According to r2SCAN+rVV10, an orthorhombic MoO3(100)/monoclinic As2Te3(001) junction has a W_sep of 0.253 J/m², a shortest nearest-neighbour distance across the interface of 2.86 angstrom and an interface dipole of 1.40 eV. At the r2SCAN+rVV10 level, W(110) on Ti2N(101) (anti-rutile structure) shows a W_sep of 3.78 J/m², a metal–substrate work of adhesion W_a (not exceeding 2σ_metal) of 3.78 J/m², a contact angle of 91.9 degrees and an interfacial separation of 2.08 angstrom. At the r2SCAN+rVV10 level, Pm-3m ThTe(111) on P-3m1 BaMg2Sb2(0001) shows a shortest nearest-neighbour distance across the interface of 3.12 angstrom and an interface dipole of -0.276 eV. According to r2SCAN meta-GGA, Sc8CN3 [R-3m] has an enthalpy of formation of -1.22 eV atom⁻¹. According to r2SCAN meta-GGA, the Zr5Si3/CdS(10-10) interface has an interfacial energy of -0.396 J/m². According to r2SCAN+rVV10, a cubic C(100)/orthorhombic Ba2ZnSb2(010) junction has a W_sep of 1.04 J/m², a shortest nearest-neighbour distance across the interface of 2.26 angstrom and an interface dipole of 2.59 eV. At the r2SCAN+rVV10 with HSE06 band edges level, P-3m1 SrMg2As2(0001) on Cm ScAl3N4(010) [wurtzite (11-20)] shows a band offset VBM(SrMg2As2) − VBM(ScAl3N4) of 1.84 eV and a band offset CBM(SrMg2As2) − CBM(ScAl3N4) of -1.34 eV. At the HSE06 + spin-orbit coupling level, InAs/Zn0.5Cd0.5Se0.5625Te0.4375 grown on InAs(110) (remark: this method failed a lab check: barrier for electrons) shows a band offset CBM(Zn0.5Cd0.5Se0.5625Te0.4375) − CBM(InAs) of 0.690 eV. According to r2SCAN+rVV10 with HSE06 band edges, the α-GaF3(10-14)/orthorhombic inverse perovskite Sr3SiO(100) interface has a band offset VBM(GaF3) − VBM(Sr3SiO) of -7.87 eV and a band offset CBM(GaF3) − CBM(Sr3SiO) of -0.790 eV. At the r2SCAN meta-GGA level, the (221) surface of Fe13Ge3 [Pm-3m] shows an E_surf of 2.11 J/m². At the r2SCAN+rVV10 level, C2/m NbAs2(001) on Pnma LaYO3(100) (remark: this method failed a lab check: work of separation) shows a W_sep of 1.69 J/m². According to r2SCAN+rVV10, a hexagonal YCuO2(10-10)/tetragonal Ba2HfS4(001) junction has a W_sep of 0.556 J/m², a shortest nearest-neighbour distance across the interface of 2.66 angstrom and an interface dipole of 0.530 eV. At the r2SCAN+rVV10 level, Pnma PtGe(001) on Pmc21 ScAlN2(100) [wurtzite (11-20)] (remark: this method failed a lab check: work of separation) shows a W_sep of 1.97 J/m². At the r2SCAN+rVV10 level, Zn2GaO2N [P63mc] shows an enthalpy of formation of -1.35 eV atom⁻¹. According to r2SCAN+rVV10 with HSE06 band edges, Fdd2 Sr3P4(110) on Pnma CsPbBr3(010) has a band offset VBM(Sr3P4) − VBM(CsPbBr3) of 0.443 eV and a band offset CBM(Sr3P4) − CBM(CsPbBr3) of 0.276 eV. At the r2SCAN with hybrid band edges level, amorphous Ti0.8La0.2O1.63N0.18 on 4H-SiC (remark: a learned potential made the glass) shows a valence band offset (barrier for holes from 4H-SiC into Ti0.8La0.2O1.63N0.18) of 1.35 eV. At the r2SCAN+rVV10 with HSE06 band edges level, a hexagonal WC(10-10)/antiferroelectric PbZrO3(001) stack (remark: this method failed a lab check: a barrier's change between two metals on one substrate) shows an n-type Schottky barrier height of 1.51 eV and a p-type Schottky barrier height of 2.03 eV. At the r2SCAN+rVV10 level, an orthorhombic MoO3(100)/triclinic CaGe2O5(100) junction shows a W_sep of 0.368 J/m², a shortest nearest-neighbour distance across the interface of 2.44 angstrom and an interface dipole of -0.118 eV. According to r2SCAN+rVV10, the YAlO3(100) (orthorhombic perovskite structure)–NiAl(110) interface (remark: this method failed a lab check: a work of adhesion's change between two substrates) has a W_sep of 1.47 J/m², a metal–substrate work of adhesion W_a (not exceeding 2σ_metal) of 1.47 J/m² and a contact angle of 105 degrees. According to r2SCAN+rVV10 with HSE06 band edges, the rhombohedral NaInSe2(01-12)/cubic GaAs(111)B interface, lattice match 3 has a band offset VBM(NaInSe2) − VBM(GaAs) of -1.24 eV and a band offset CBM(NaInSe2) − CBM(GaAs) of -0.762 eV. According to r2SCAN+rVV10 with HSE06 band edges, the cubic ZnTe(110)/orthorhombic inverse perovskite Sr3SiO(100) interface has a band offset VBM(ZnTe) − VBM(Sr3SiO) of -1.09 eV and a band offset CBM(ZnTe) − CBM(Sr3SiO) of 0.261 eV. According to r2SCAN+rVV10, an orthorhombic KCuO2(110)/tetragonal CuGaSe2(101) junction has a W_sep of 0.525 J/m², a shortest nearest-neighbour distance across the interface of 1.91 angstrom and an interface dipole of -1.92 eV. According to r2SCAN+rVV10, a face-centered cubic Al(100)/orthorhombic CoAsS(010) junction has a shortest nearest-neighbour distance across the interface of 2.30 angstrom and an interface dipole of -0.863 eV. According to r2SCAN+rVV10 with HSE06 band edges, the cubic SrS(100)/orthorhombic InOF(101) interface, lattice match 2 has a band offset VBM(SrS) − VBM(InOF) of 2.66 eV and a band offset CBM(SrS) − CBM(InOF) of 2.93 eV.